Within r2SCAN meta-GGA, O at an interstitial site in low-density amorphous InGaZnO4, ρ = 5.24 g cm⁻³ (at a site where it rests at charge 0 as a peroxide ion, with O bonded to Ga at 1.93 Å, Zn at 2.25 Å, In at 2.48 Å, and O bonded to Zn at 2.11 Å, In at 2.15 Å, Zn at 2.38 Å) (remark: a learned potential made the glass; not checked against measurements, and a related check on crystals missed; a single hole may be bound too weakly; one site in one model; a lower form of another sort isn't counted) is found to have an Ec − ε(0/−) of 0.89 eV, an Ec − ε(−/2−) of 1.00 eV, an ε(0/−) − Ev of 0.61 eV and an ε(−/2−) − Ev of 0.50 eV.